rhombohedral GaAlSb2 (R3m), neutral antimony vacancy defect (Vac_{Sb}) (next to 3 Al and 1 Ga), 28-atom host supercell, chemical potentials taken from the elemental phases
functional: DFT-LDA
remark: doubtful
defect formation energy: 3.31 eV

rhombohedral In4PAsSb2 (R3m), neutral arsenic vacancy defect (Vac_{As}), 32-atom host supercell, chemical potentials taken from the elemental phases
functional: DFT-LDA
remark: doubtful: it includes the strain energy of another functional's geometry
defect formation energy: 2.33 eV

K3Cl2Br (P-3m1), neutral Br vacancy, 36-atom cell, from the pure elements
functional: DFT (PBE)
defect formation energy: 4.11 eV

rhombohedral Sb (R-3m), neutral vacancy (Vac_{Sb}), 32-atom host supercell, chemical potentials taken from the elemental phases
functional: DFT (PBEsol)
defect formation energy: 1.50 eV
measured: Sb (rhombohedral, R-3m): vacancy formation energy 1.4 eV